Computed values

acetylacetone (enol) adsorbed on amorphous SiO2 with 2.1 OSiMe3 and 2.1 OH per nm², adsorbed as the whole molecule, 0.69 per square nanometre by r2SCAN+rVV10 (remark: one small patch, and a learned potential made the glass; the surface is metastable, as it has a lower form; at best metastable, as a reacted form is lower in r2SCAN+rVV10) -> net Bader charge of the adsorbate 0.04 e, vacuum energy level shift on adsorption -0.45 eV
gas-phase dissociative ionization e⁻ + GaH(OMe) → Ga(OMe) + H⁺ + 2 e⁻ by B2GP-PLYP-D3(BJ)//ωB97X-D3(BJ) (remark: not checked against measurements) -> reaction threshold energy from thermochemistry at 0 K 14.56 eV